First-principles data

Au7Ag5 in No. 12, point defect Zn_Ag (next to 5 Ag and 7 Au), site fraction 1/15 / r²SCAN / density of states within about 0.4 eV of the Fermi level 0.263 states/eV per atom